Within HSE06, Sn11RhMg5TlO30 [Cm] is found to have a net spin moment of 0.00 μB per atom.
Zr2CaC2O [P4/nmm] was studied in r2SCAN, where its net spin moment equals 0.00 μB per atom.